DFT results

- (2×1)-reconstructed Si(100) surface with each dimer atom capped by a single H, etch step (*Si)2(*SiH)SiF + HF(g) → (*Si)2SiF2 + *SiH2 (HF breaking the Si-Si dimer bond; biaxially strained by +2%), 1.23 nm² supercell: RPBE//r2SCAN+rVV10 (remark: not checked against measurements) E_ads of the reactant (negative if bound) -0.10 eV, energy of the product state with respect to the non-interacting reactants -1.08 eV
- (100)-oriented Si₀.₅Ge₀.₅ with a 2×1 surface whose dimer atoms each carry one F, etch step (*GeF)(*Si)2SiF + HF(g) → (*Si)2SiF2 + *GeHF (HF breaking the Si-Ge dimer bond), Si site, nearest neighbors before the step: F 1.60 Å, Si 2.35 Å, Si 2.36 Å, Ge 2.47 Å, bond broken: 2.47 Å, cell area: 1.22 nm²: rev-vdW-DF2//r2SCAN+rVV10 (remark: not checked against measurements; one random arrangement of the alloy) E_ads of the reactant (negative if bound) -0.42 eV, energy of the product state with respect to the non-interacting reactants -1.54 eV
- β-Si3N4(0001) with 6.0 NH2 and 6.0 NH per nm², reaction N-H* + Ta(NMe2)5 → N-Ta(NMe2)4* + HNMe2 (first ligand exchange), 1.50 nm² cell: RPBE//r2SCAN+rVV10 (remark: not checked against measurements) reactant adsorption energy (negative if bound) 0.52 eV, reaction energy from separated reactants to separated products 1.05 eV, product-complex energy relative to the separated reactants (products adsorbed, not yet desorbed) 2.94 eV
- α-cristobalite SiO2(101) with 4.9 Si-CH3 per nm², etch step (*O)3Si(CH3) + HCl(g) → (*O)3SiCl + CH4(g) (HCl replacing CH3), 1.63 nm² cell: r2SCAN+rVV10 (remark: not checked against measurements) E_ads of the reactant (negative if bound) -0.33 eV, reaction energy from separated reactants to separated products -1.10 eV, adsorbed product complex energy with respect to the isolated reactants -1.19 eV, desorption energy of the gas-phase product 0.08 eV
- clean Ge(001)-2×1, strained by −1.5% in its plane, reaction SiHCl3(g) → SiHCl2* + Cl* (dissociative adsorption; the two halves go to the two atoms of one dimer) at whichever two nearby dimer atoms give the lowest path (bare Ge and bare Ge), 2.48 nm² cell: rev-vdW-DF2//r2SCAN+rVV10 (remark: not checked against measurements) reactant adsorption energy (negative if bound) -0.35 eV, overall reaction energy, from the separated reactants to the product -1.34 eV